{"compound": "tetragonal CCoY", "space_group": "No. 131", "method": "PBEsol", "remark": "the magnetic order is undecided", "largest atomic magnetic moment [Bohr magnetons]": 0.33, "saturation magnetic polarisation Js [T]": 0.09, "abs(P(EF)) [%]": 36, "E(lowest non-FM order) − E(FM) [meV per magnetic atom]": -2}
{"compound": "Cu2C", "space_group": "P-3m1", "method": "r²SCAN", "cell volume per atom [Å³/atom]": 10.7}
{"compound": "cubic Al12Fe", "space_group": "No. 204", "method": "r²SCAN", "largest atomic magnetic moment [Bohr magnetons]": 1.53, "saturation magnetic polarisation Js [T]": 0.00, "abs(P(EF)) [%]": 0.00, "E(lowest non-FM order) − E(FM) [meV per magnetic atom]": -46}
{"compound": "Ba2CuInS4", "space_group": "P21", "method": "r²SCAN", "cell volume per atom [Å³/atom]": 27.2}